## Si0.66B0.19Zr0.15O1.905 glass
r2SCAN+rVV10 results
remark: a learned potential made the glass
density: 2.643 g/cm³
Young's modulus: 60.3 GPa
mean coordination of the cations: 4.05
mean bond length: 1.670 Å
formation energy: -2.98 eV/atom

## Ge36Se34Te30 glass
r2SCAN+rVV10 results
remark: a learned potential made the glass
density: 4.856 g/cm³
Young's modulus: 19.6 GPa
mean coordination: 2.72
mean bond length: 2.513 Å
formation energy: -0.0718 eV/atom

## amorphous Zn50Si30W20 oxide
r2SCAN+rVV10 results
remark: a learned potential made the glass
density: 4.726 g/cm³
Young's modulus: 59.1 GPa
mean coordination of the cations: 4.32
mean bond length: 1.846 Å
formation energy: -2.23 eV/atom

## Ge24S30Sb36Si10 glass
r2SCAN+rVV10 results
remark: a learned potential made the glass
density: 4.351 g/cm³
Young's modulus: 30.4 GPa
mean coordination: 3.08
mean bond length: 2.529 Å
formation energy: -0.133 eV/atom

## AlSiOxNy glass (Al:Si = 50:50, O:N = 92:8)
r2SCAN+rVV10 results
remark: a learned potential made the glass
density: 2.708 g/cm³
Young's modulus: 115 GPa
mean coordination of the cations: 4.18
mean bond length: 1.723 Å
formation energy: -2.88 eV/atom

## Ge18S67Si15 glass
a learned potential results
density: 2.003 g/cm³
number density: 31.12 atoms/nm³
mean coordination: 2.669

## B17Ni25P25W33 glass
r2SCAN results
remark: a learned potential made the glass
density: 11.24 g/cm³
mean coordination: 10.1
mean bond length: 2.523 Å
formation energy: -0.0947 eV/atom

## Ge30Se25Te45 glass
r2SCAN+rVV10 results
remark: a learned potential made the glass
density: 4.965 g/cm³
Young's modulus: 18.5 GPa
mean coordination: 2.66
mean bond length: 2.563 Å
formation energy: -0.0367 eV/atom

## amorphous Al50Si50 oxynitride with 38% N
r2SCAN+rVV10 results
remark: a learned potential made the glass
density: 2.921 g/cm³
Young's modulus: 167 GPa
mean coordination of the cations: 4.09
mean bond length: 1.754 Å
formation energy: -2.29 eV/atom

## S50Sb8Te42 glass
r2SCAN+rVV10 results
remark: a learned potential made the glass
density: 4.335 g/cm³
Young's modulus: 17.8 GPa
mean bond length: 2.510 Å
formation energy: 0.0752 eV/atom

## Ge44Se56 glass
r2SCAN+rVV10 results
remark: a learned potential made the glass
density: 4.621 g/cm³
Young's modulus: 23.4 GPa
mean coordination: 2.87
mean bond length: 2.464 Å
formation energy: -0.156 eV/atom

## SiOxNy glass (O:N = 85:15)
r2SCAN+rVV10 results
remark: a learned potential made the glass
density: 2.413 g/cm³
Young's modulus: 96.5 GPa
mean coordination of the cations: 3.99
mean bond length: 1.646 Å
formation energy: -2.60 eV/atom

## glassy Au31B18Ni44P7
r2SCAN results
remark: a learned potential made the glass
density: 11.94 g/cm³
mean coordination: 10.8
mean bond length: 2.517 Å
formation energy: -0.0290 eV/atom

## Si0.5La0.35Zr0.15O1.825 glass
r2SCAN+rVV10 results
remark: a learned potential made the glass
density: 4.508 g/cm³
Young's modulus: 86.7 GPa
mean coordination of the cations: 5.63
mean bond length: 2.150 Å
formation energy: -3.39 eV/atom

## non-crystalline 75SiO$_{2}$·13.6Ta$_{2}$O$_{5}$·5.7HfO$_{2}$·5.7ZrO$_{2}$
r2SCAN+rVV10 results
remark: a learned potential made the glass
density: 3.952 g/cm³
Young's modulus: 73.3 GPa
mean coordination of the cations: 4.47
mean bond length: 1.762 Å
formation energy: -3.03 eV/atom

## glassy B31Co55Cu7Fe7
r2SCAN results
remark: a learned potential made the glass
density: 7.923 g/cm³
mean coordination: 11.8
mean bond length: 2.350 Å
formation energy: 0.00668 eV/atom

## Zn0.48Ge0.3Ga0.12W0.1O1.56 glass
r2SCAN+rVV10 results
remark: a learned potential made the glass
density: 5.271 g/cm³
Young's modulus: 74.4 GPa
mean coordination of the cations: 4.43
mean bond length: 1.898 Å
formation energy: -1.79 eV/atom

## glassy B20Co20Fe55Ta5
r2SCAN results
remark: a learned potential made the glass
density: 8.364 g/cm³
mean coordination: 12.3
mean bond length: 2.484 Å
formation energy: -0.00239 eV/atom

## As24Ge11.5Se64.5 glass
a learned potential results
density: 4.100 g/cm³
number density: 31.95 atoms/nm³
mean coordination: 2.477

## amorphous Fe37B32Co31
r2SCAN results
remark: a learned potential made the glass
density: 7.496 g/cm³
mean coordination: 11.9
mean bond length: 2.372 Å
formation energy: -0.0377 eV/atom

## amorphous B43Si32Ba25 oxide
r2SCAN+rVV10 results
remark: a learned potential made the glass
density: 3.355 g/cm³
Young's modulus: 51.4 GPa
mean coordination of the cations: 4.58
mean bond length: 2.065 Å
formation energy: -2.91 eV/atom

## glassy B7Co50Fe36Zr7
r2SCAN results
remark: a learned potential made the glass
density: 8.016 g/cm³
mean coordination: 12.4
mean bond length: 2.553 Å
formation energy: 0.0159 eV/atom

## Sb32Te68 glass
r2SCAN+rVV10 results
remark: a learned potential made the glass
density: 5.894 g/cm³
Young's modulus: 20.8 GPa
mean coordination: 2.62
mean bond length: 2.902 Å
formation energy: 0.0176 eV/atom

## glassy B10Fe66Nb8P16
r2SCAN results
remark: a learned potential made the glass
density: 7.127 g/cm³
mean coordination: 11.9
mean bond length: 2.545 Å
formation energy: -0.117 eV/atom

## ZrLaHfOxNy glass (Zr:La:Hf = 50:29:21, O:N = 56:44)
r2SCAN+rVV10 results
remark: a learned potential made the glass
density: 6.655 g/cm³
Young's modulus: 123 GPa
mean coordination of the cations: 5.92
mean bond length: 2.256 Å
formation energy: -2.77 eV/atom

## SiAlOxNy glass (Si:Al = 61:39, O:N = 70:30)
r2SCAN+rVV10 results
remark: a learned potential made the glass
density: 2.789 g/cm³
Young's modulus: 136 GPa
mean coordination of the cations: 4.14
mean bond length: 1.738 Å
formation energy: -2.40 eV/atom

## Bi0.7Pb0.15Zr0.06Te0.09O1.5 glass
r2SCAN+rVV10 results
remark: a learned potential made the glass
density: 7.958 g/cm³
Young's modulus: 40.2 GPa
mean coordination of the cations: 4.93
mean bond length: 2.253 Å
formation energy: -1.42 eV/atom

## S38Si12Te50 glass
r2SCAN+rVV10 results
remark: a learned potential made the glass
density: 4.156 g/cm³
Young's modulus: 17.0 GPa
mean coordination: 2.39
mean bond length: 2.467 Å
formation energy: -0.151 eV/atom

## amorphous Si56B44 oxynitride with 48% N
r2SCAN+rVV10 results
remark: a learned potential made the glass
density: 2.395 g/cm³
Young's modulus: 117 GPa
mean coordination of the cations: 3.55
mean bond length: 1.590 Å
formation energy: -1.82 eV/atom

## glassy B24Co37Fe29Ta10
r2SCAN results
remark: a learned potential made the glass
density: 9.308 g/cm³
mean coordination: 12.1
mean bond length: 2.462 Å
formation energy: -0.0383 eV/atom

## HfAlOxNy glass (Hf:Al = 55:45, O:N = 50:50)
r2SCAN+rVV10 results
remark: a learned potential made the glass
density: 7.458 g/cm³
Young's modulus: 168 GPa
mean coordination of the cations: 5.08
mean bond length: 2.028 Å
formation energy: -2.48 eV/atom

## Si0.73Ba0.15K0.12O1.67 glass
r2SCAN+rVV10 results
remark: a learned potential made the glass
density: 2.911 g/cm³
Young's modulus: 54.7 GPa
mean coordination of the cations: 4.88
mean bond length: 2.117 Å
formation energy: -3.00 eV/atom